| Crystal | Symmetry | System | Functional | Result |
|---|---|---|---|---|
| CSi3 | #156 | - | PBEsol | V/N 14.5 Å³ per atom |
| Zr2PtS6 | #164 | ε = +3% along [1-100], all other strain components zero | HSE06+D3 | lowest optical phonon frequency at Γ (imaginary shown as negative) 18.88 1/cm |